Compound & Symmetry & Case & Theory & Remark & Result & lab value \\
\hline
MgCu2SiS4 & Pmn21 & Hf substituting for Cu, 1 in 8 & LDA & - & total spin magnetic moment of the cell 1 μ_B & - \\
MgZr$_2$In & I4/mmm & H$_{i}^{0}$, calculated in a cell of 32 atoms & HSE06 & - & density of states N(E) averaged over approximately E$_F$ ± 0.4 eV 0.682 states/eV per atom & - \\
PdNb$_2$S$_4$Se$_2$ & C2/m & - & rVV10 & - & density of states N(E) averaged over approximately E$_F$ ± 0.2 eV 0.175 states/eV per atom & - \\
In$_2$S$_3$ & P2$_1$/m & (010) facet, 13.6 Å thick film & r²SCAN & - & E$_{vac}$ − E$_{VBM}$ 6.11 eV & - \\
SrGaSiH & P3m1 & (11-20) facet, 4.2 Å thick film & GW (G0W0@PBE) & - & calculated minimum direct band gap 2.208 eV & - \\
NpPd3 & P63/mmc & - & PBEsol & - & density of states N(E) averaged over approximately E$_F$ ± 0.4 eV 1.903 states/eV per atom; spin polarization P close to the Fermi level 93.14 %; maximum atom-resolved spin moment 3.122 μ_B & NpPd3 (cubic, Pm-3m): ordered moment = 2 μB (for Np, sublattice magnetization, constant up to 45 K) \\
Hf$_4$VS$_8$Se$_2$ & Cm & - & HSE06+D3(BJ) & doubtful: it includes the strain energy of another functional's geometry & ΔH$_f$ -1.63 eV per atom & - \\
ScTa4Fe5 & P4/mmm & (110) surface, 8.6 Å film & HISS & doubtful: it includes the strain energy of another functional's geometry & surface energy σ 2.34 J m⁻² & - \\
MnFe$_2$F$_8$ & I-42m & (101) facet, 8.7 Å thick film & HSE06 & not the ground state & maximum atom-resolved spin moment 4.404 μ_B & - \\
Ti$_2$Mo$_2$CN$_3$ & P3m1 & Nb$_{Ti}$ (next to 3 C and 3 N), 1 out of 8 & v2-sregTM & doubtful: the cells may differ in a second way, such as a distortion that only some of them made, so their differences needn't come from the stated change & density of states N(E) averaged over approximately E$_F$ ± 0.4 eV 0.400 states/eV per atom; spin polarization P close to the Fermi level -5.67 %; total spin magnetic moment of the cell 2.402 μ_B & - \\
BaCaZnP2 & Cmc21 & (100) surface, 6.3 Å film & HSE06 & - & electron affinity χ 2.56 eV & - \\
Nb$_2$MoGa$_2$ & P4/mbm & (101) facet, 9.3 Å thick film & HSE06 & doubtful: it includes the strain energy of another functional's geometry & surface energy σ 2.54 J m⁻² & - \\
Sr$_2$MgZn & R3m & (11-20) facet, 7.1 Å thick film & r²SCAN & - & surface energy σ 0.53 J m⁻² & - \\
BeGeN2 & I-42d & (110) surface, 5.9 Å film & PBEsol & - & surface energy σ 2.23 J m⁻² & - \\
ScCrAs$_2$ & R-3m & (11-20) facet, 3.8 Å thick film & mBEEF & doubtful: it includes the strain energy of another functional's geometry & surface energy σ 1.09 J m⁻² & - \\
GeSiO$_4$ & Pc & - & LAK & doubtful & reciprocal of the direction-averaged inverse hole effective mass 3.636 m_e & - \\
CaMgGe & P4/nmm & (100) surface, 13.1 Å film & r2SCAN+rVV10 & - & electron affinity χ 3.12 eV & - \\
Mg$_2$InBi & Pmmn & (100) facet, 13.3 Å thick film & LDA & doubtful: it includes the strain energy of another functional's geometry & surface energy σ 0.45 J m⁻² & - \\
MnCr$_2$GeS$_6$ & R3 & Cu$_{i}^{0}$, calculated in a cell of 30 atoms & LDA & doubtful: the moment doesn't fit the electron count, so bands are partly filled on this k-mesh & total spin magnetic moment of the cell 28.74 μ_B; maximum atom-resolved spin moment 3.901 μ_B & - \\
SnGeSi5C & I-4 & - & HSE06 & - & mixing enthalpy with respect to I-4 Ge$_2$Si$_5$C and I-4 Sn$_2$Si$_5$C -16.75 meV/atom & - \\
AuCuSn$_2$ & P-3m1 & (10-10) facet, 7.3 Å thick film & LDA & - & density of states N(E) averaged over approximately E$_F$ ± 0.2 eV 0.538 states/eV per atom & - \\
NbNiSi & Pnma & - & vdW-DF-cx & - & density of states N(E) averaged over approximately E$_F$ ± 0.4 eV 0.620 states/eV per atom & - \\
Ti$_2$TaAlC$_2$ & P-3m1 & N$_{C}$ (next to 3 Ta and 3 Ti), 1 out of 16 & HSE06 & doubtful & substitutional energy -1.09 eV & - \\
CrCo5 & C2/m & (100) surface, 11.0 Å film & PBEsol & doubtful & avg. NN distance r$_{NN}$ 2.386 Å; slab thickness d between the centres of the outermost atoms 9.608 Å; shortest nearest-neighbor distance 2.350 Å & - \\